{"compound": "ferroelectric orthorhombic (Pca2_1) Hf0.5Zr0.5O2(111) sandwiched between short-circuited Rh(111) electrodes", "system": "6 cation planes thick, ordered alloy, fcc Rh strained to fit the film, abrupt single-domain model, polarization counted from cubic fluorite, with 1/2 F added for each outermost cation at its top interface", "method": "PBEsol on r2SCAN+rVV10 geometries", "remark": "not checked against measurements", "energy difference between the polarities (polarized up minus down) [J/m²]": -0.14}